Computed values

When NbSn2 (I4/mcm) is calculated with PET-OMat-S (machine-learned potential), the E_form is -0.14 eV per atom. We ran DFT (r2SCAN) on MnFeCo2 (P4/mmm) and found that its E_form is -0.23 eV per atom. We ran PET-OMAD-S (machine-learned potential) on Y4Si5Ge (C2/m) and found that its E_form is -0.78 eV per atom. We ran MACE-MPA-0 (machine-learned potential) on TiV2C2 (Immm) and found that its E_form is -0.68 eV per atom. We ran rSCAN on SnGeCSi5 (P222) (remark: doubtful: it includes the strain energy of another functional's geometry) and found that its E_form is 0.33 eV per atom. When Ca4PtAu (P4/mmm) is calculated with r2SCAN+D3(BJ), the E_form is -0.68 eV per atom. We ran vdW-DF-cx on Al2SeS2 (Cc) (remark: doubtful: it includes the strain energy of another functional's geometry) and found that its E_form is -1.09 eV per atom. We ran DFT (r2SCAN) on ordered Pd4Te0.5S0.5 (P-4) and found that its E_form is -0.22 eV per atom. When a freestanding sheet of InSnTe (R-3m) (1 monolayer) is calculated with PET-OMAD-S+D3(BJ) (machine-learned potential), the E_form is -0.04 eV per atom. When Sc5Fe (C2/m) is calculated with DFT (PBEsol), the E_form is -0.05 eV per atom. When a freestanding sheet of SnTiNb2S8 (Cm) (1 monolayer) is calculated with DFT (LDA) (remark: doubtful: it includes the strain energy of another functional's geometry), the E_form is -1.08 eV per atom. When MgV2Rh3 (P4/mmm) is calculated with DFT (r2SCAN), the E_form is -0.44 eV per atom. We ran r2SCAN+D3(BJ) on Sc4Mo4B3C3 (P-1) (remark: doubtful: it includes the strain energy of another functional's geometry) and found that its E_form is -0.42 eV per atom. When Ba4PbAt4 (C2/m) is calculated with DFT (PBEsol), the E_form is -1.37 eV per atom. We ran vdW-DF-cx on TiV3 (Cmcm) (remark: doubtful: it includes the strain energy of another functional's geometry) and found that its E_form is 0.06 eV per atom. We ran r2SCAN+D3(BJ) on TiPt3S3Te3Se2 (Cm) and found that its E_form is -0.61 eV per atom. We ran DFT (r2SCAN) on Pt2GeSn (Pmmn) and found that its E_form is -0.52 eV per atom. We ran DFT (r2SCAN) on YAlSi2 (P-3m1) and found that its E_form is -0.49 eV per atom. When Mn3Ru2CoAs3 (Amm2) is calculated with DFT (PBEsol), the E_form is -0.19 eV per atom. We ran vdW-DF3-opt1 on a sheet of Na2TcI6 (R-3) (1 layer) and found that its E_form is -0.77 eV per atom. We ran DFT (PBEsol) on Cs2KMoCl6 (Fm-3m) and found that its E_form is -1.63 eV per atom. When ZrSn3Te4S4 (P2/m) is calculated with rev-vdW-DF2, the E_form is -0.52 eV per atom. When Ag4AlGa (P321) is calculated with DFT (r2SCAN), the E_form is -0.03 eV per atom. When La8IrRuZn6 (Cmmm) is calculated with PET-OMat-S (machine-learned potential), the E_form is -0.34 eV per atom. We ran DFT (PBEsol) on Sc6TeSSe (Cm) and found that its E_form is -1.05 eV per atom. We ran hybrid DFT (HSE06) on CdV2O6 (Amm2) and found that its E_form is -2.13 eV per atom. When NaBa3P (P63/mmc) is calculated with WC (remark: doubtful: it includes the strain energy of another functional's geometry), the E_form is -0.47 eV per atom. We ran SevenNet-0 (machine-learned potential) on Nb5VNi2 (P-4m2) and found that its E_form is -0.03 eV per atom. We ran hybrid DFT (HSE06) on Ti4AuAsN2 (P-6m2) (remark: doubtful: it includes the strain energy of another functional's geometry) and found that its E_form is -1.27 eV per atom. We ran DFT (LDA) on Nb2Co2In (P4/mbm) (remark: doubtful: it includes the strain energy of another functional's geometry) and found that its E_form is -0.20 eV per atom. We ran DFT (r2SCAN) on RhPt3In (Cmcm) and found that its E_form is -0.29 eV per atom. When ZrPt6Ag (P4/mmm) is calculated with WC (remark: doubtful: it includes the strain energy of another functional's geometry), the E_form is -0.56 eV per atom.